DFT results

Formula  Space group  Case  Functional  Remark  Result
HfO6SiSr2  Fm-3m  -  MACE-MPA-0 (machine-learned potential)  -  volume 11.8 Å³ per atom
aluminum tantalate  Cm  on the lattice of VTaO4  DFT (r2SCAN)  doubtful  mean electron effective mass 2.28 electron masses